compound & symmetry & system & method & remark & result \\
\hline
D024 TiPt$_{3}$ & #194 & - & r2SCAN with spin–orbit coupling & The undoped crystal's own electrons and holes change the coefficient by 10 μV/K or more up to 10²¹ per cm³ at 300 K, up to 10²¹ at 600 K and up to 10²¹ at 900 K, and the second set's often at heavier doping and lower temperature too. Those values, of which some even have their sign reversed, hang on the overlap, and on giving electrons and holes the same relaxation time. HSE06 gives these bands no gap & number density of carriers of each sign without doping at room temperature 3.5e+20 cm⁻³; number density of carriers of each sign without doping at 600 K 6.7e+20 cm⁻³; number density of carriers of each sign without doping at 900 K 1.1e+21 cm⁻³ \\
TlF (thallium monofluoride) & #129 & - & r2SCAN and r2SCAN+rVV10 & - & highest longitudinal-optic (LO) polar mode frequency 346 1/cm \\
Ba$_{2}$WS$_{5}$ & #107 & - & r2SCAN with spin–orbit coupling & The undoped crystal's own electrons and holes change the coefficient by 10 μV/K or more up to 10¹⁸ per cm³ at 600 K and up to 10¹⁹ at 900 K, and the second set's often at heavier doping and lower temperature too. Those values hang on the gap, and on giving electrons and holes the same relaxation time. r2SCAN usually makes a gap too narrow. HSE06 gives these bands a gap of 1.20 eV & number density of carriers of each sign without doping at 600 K 1.3e+17 cm⁻³; number density of carriers of each sign without doping at 900 K 2.4e+18 cm⁻³ \\
K2PdH4 & I4/mmm & at 300 K & r²SCAN & - & median mean free path (MFP) of heat-conducting phonons 14 nm; median group velocity of heat-carrying phonons 1.8 km/s; median phonon lifetime (heat-carrying modes) 7.1 ps \\
Er$_{2}$O$_{2}$S (erbium oxysulphide) & #164 & 600 K & r²SCAN & - & phonon thermal conductivity along the a axis 8.2 W/(m K); b-direction phonon thermal conductivity k$_{ph}$ 8.2 W/(m K); κ$_{L}$,c 5.5 W/(m K) \\
Ca2Nb2O7 & C2/m & - & r²SCAN & without LO-TO splitting & highest optical phonon frequency at Γ 879 1/cm \\
rock-salt holmium(III) nitride & - & p-type conduction & r2SCAN with spin–orbit coupling & The undoped crystal's own electrons and holes change the coefficient by 10 μV/K or more up to 10¹⁹ per cm³ at 600 K and up to 10²⁰ at 900 K, and the second set's often at heavier doping and lower temperature too. Those values, of which some even have their sign reversed, hang on the gap, and on giving electrons and holes the same relaxation time. r2SCAN usually makes a gap too narrow. In the DFT code and without spin-orbit coupling, HSE06 gives these bands a gap of 0.89 eV & S at carrier concentration 1e+18 cm⁻³ and T = 600 K -16 μV K⁻¹; S at carrier concentration 1e+19 cm⁻³ and T = 600 K 362 μV K⁻¹; S at carrier concentration 1e+20 cm⁻³ and T = 600 K 213 μV K⁻¹; S at carrier concentration 1e+21 cm⁻³ and T = 600 K 102 μV K⁻¹ \\
YTiO3F & C2/m & at 600 K & r²SCAN & - & 50% thermal conductivity accumulation frequency at 100 nm grain size 80 1/cm; 90% thermal conductivity accumulation frequency at 100 nm grain size 466 1/cm \\